Calculated properties

Ge(C6H5O)(OH)5²⁻ ion in water solution, octahedral, singlet, ligand bound by 1 phenolic O; ligand, in any protonation state: phenolate
functional: ωB97M-V/SMD//B3LYP-D4 with no outer waters
HOMO energy: -8.031 eV
LUMO energy (may be a diffuse state): 0.894 eV
continuum solvation energy: -875.4 kJ/mol
dipole moment (about the center of mass): 9.80 D

diffusion of the pair of substitutional Cl and a vacancy on Si sites along the (114)[1-10] symmetric tilt grain boundary in C11b WSi2
functional: r2SCAN
remark: not checked against measurements
segregation energy from the same defect in bulk WSi2 (negative if bound): -2.94 eV

alpha-quartz SiO2 (P3221), S on O's site next to interstitial Na, in its lowest form at each charge
functional: DD-r²SCAN
remark: not checked against measurements
transition level above valence band (0/-1): 7.46 eV

β-Si3N4(0001) with NH2 and NH coverages of 6.0 and 6.0 nm⁻², band of the N-H stretch of weakly hydrogen-bonded NH bonded to two Si (one mode per cell) at the reacting site after the step N-H* + SiCl4 → N-SiCl3* + HCl, simulation cell of 1.5 nm²
functional: r²SCAN+rVV10
remark: not checked against measurements; the product may have lower forms
infrared intensity (per cell, field normal to the surface): 11 km/mol

MoOI3* → MoOI2* + I* on the Si-terminated Mo5Si3(110) surface
functional: RPBE//rev-vdW-DF2
remark: the barrier may be too low, as DFT didn't follow the whole path
activation barrier from the adsorbed reactant: 0.25 eV

substitutional defect P_O in an unsupported BiOCl sheet one monolayer thick
functional: HSE06
remark: a further charge may be stable
most stable charge with Fermi level in mid gap: 2 e
highest stable charge: 2 e
lowest stable charge: -1 e

BN (F-43m), interstitial Zn, neutral, 1e20 defects/cm³
functional: r²SCAN + T-matrix and Boltzmann transport
remark: this method missed its lab check
reduction of the lattice thermal conductivity at 300 K: 73 %
added thermal resistivity at 300 K: 3.4 m K/kW

α-quartz GeO2 (P3121), S on O's site, net spin 0 μB at charge +2 and 1 μB at charge +1, in a metastable form at charge +1
functional: r2SCAN
remark: it has rearranged away from the named sites; the same atoms are lower as another defect; the carrier changes its orbital on the way; from an extrapolated curve; such barriers missed their lab check, and real ones can be far lower
classical capture barrier from the configuration-coordinate curves (electron capture at charge +2): 0.08 eV

β-Ga2O3, vanadium on the gallium site, ground-state configuration in each charge state
functional: r2SCAN
remark: not checked against measurements
relaxation volume (charge +2, Fermi level at the valence band top): 1.8 Å³
relaxation volume (charge +2, Fermi level at the conduction band bottom): 16.2 Å³
slope of the formation energy with tensile biaxial strain in the (001) plane (charge +2, Fermi level at the valence band top): -35 meV/%
slope of the formation energy with tensile strain under uniaxial stress along [100] (charge +2, Fermi level at the valence band top): -12 meV/%

aminated monoclinic HfO2(001), with 3.8 bridging NH2 and 3.8 bridging OH per nm², band of the rock of NH2 bonded to two Hf (one mode per cell) at the reacting site after the step N-H* + MoO2Cl2 → N-MoO2Cl* + HCl, 1.1 nm² cell
functional: PBEsol
remark: not checked against measurements; the product may have lower forms
infrared intensity (per cell, field normal to the surface): 4.2 km/mol

reaction of MoOCl3 with SiH2Cl2 to form MoO(SiHCl2)Cl2 and HCl in the gas phase
functional: transition-state theory with Eckart tunneling on CCSD(T)//ωB97X-D3(BJ)
remark: not checked against measurements; its basis overbinds saddles with such heavy atoms, so the barrier is probably too low
log10 of the rate constant in cm³ molecule⁻¹ s⁻¹ (100 °C, high-pressure limit): -30.9
log10 of the rate constant in cm³ molecule⁻¹ s⁻¹ (200 °C, high-pressure limit): -27.6
log10 of the rate constant in cm³ molecule⁻¹ s⁻¹ (300 °C, high-pressure limit): -25.4
log10 of the rate constant in cm³ molecule⁻¹ s⁻¹ (400 °C, high-pressure limit): -23.8

glassy In2O3, reaction In-O + HBr → In-Br + H-O of one molecule with one In-O bond, one site selected for a low-lying transition state and product, d(In–O) = 2.07 Å, ∠In–O–In = 93° and 115° involving this bond, attacked In with 5 O neighbors, leaving O with 3 In
functional: r²SCAN+rVV10
remark: this method missed its lab check on reaction energies; a learned potential made the glass; other bonds change too; the search is unsure in glasses with a metal; the molecule splits at another bond first; the attacked bond doesn't fully break
free energy of reaction (each gas at 1 bar, 25 °C): 0.20 eV
free energy of reaction (each gas at 1 bar, 400 °C): 0.83 eV
free energy of reaction (each gas at 1 bar, 900 °C): 1.66 eV

amorphous In-Ga-Zn-O (In:Ga:Zn = 1:1:2), O atom (bonded to 2 In and 1 Ga; 3.91 Å from the defect) at interstitial H (charge -1; as a hydroxyl; nearest metals Ga at 2.3 Å, Zn at 2.4 Å, In at 3.0 Å, Ga at 3.1 Å and In at 3.1 Å)
functional: LAK on r²SCAN geometries
remark: such values missed their lab check; a learned potential made the glass; it may ionize in a larger cell; metals trap two of the electrons, and in HSE06 such forms are almost never as stable as charge +1
quadrupole coupling C_Q of ¹⁷O: 5.26 MHz

non-crystalline InGaZnO4, O atom (neighbours Ga at 1.94 Å (which has 3 O), Zn at 1.97 Å (4 O), In at 2.12 Å (5 O), Zn at 2.14 Å (4 O); 3.43 Å from the defect) at an O vacancy holding one H (charge 0; as H on metal; the missing O was bonded to 1 Ga and 2 Zn; nearest metals Ga at 1.9 Å, Zn at 1.9 Å, Zn at 2.2 Å, Zn at 3.4 Å and Ga at 3.8 Å)
functional: HSE06 on r²SCAN geometries
remark: a learned potential made the glass; it may ionize in a larger cell; this form is never the stable one in HSE06
net s spin on the atom (in its PAW sphere): 0.014 electrons
net p spin on the atom (in its PAW sphere): 0.053 electrons

subsurface Cl_i at the Si-terminated C49-TiSi2(021) surface, axes a < c < b, 1.2 Cl atoms/nm², most stable site up to 2.37 Å deep
functional: BEEF-vdW on rescaled rev-vdW-DF2 geometries
remark: the same calculation in rev-vdW-DF2 missed its lab check on pure metals; the real surface would probably be partly covered by its own adatoms; metastable, as a structure with a displaced host atom lies over 1 eV lower
absorption energy (Cl taken from gaseous HCl minus ½ H2, negative if exothermic): 5.59 eV
energy relative to Cl on the surface: 6.86 eV

amorphous In-Ga-Zn oxide (In:Ga:Zn = 5:1:6), O atom (bonded to 3 In and 1 Zn; 2.89 Å from the defect) at interstitial H (charge -1; as H on metal; nearest metals In at 1.9 Å, In at 2.1 Å, Zn at 2.7 Å, Zn at 2.9 Å and In at 3.1 Å)
functional: HSE06 on r²SCAN geometries
remark: such values missed their lab check; a learned potential made the glass; usually not the lowest form at this charge
quadrupole coupling C_Q of ¹⁷O: 2.21 MHz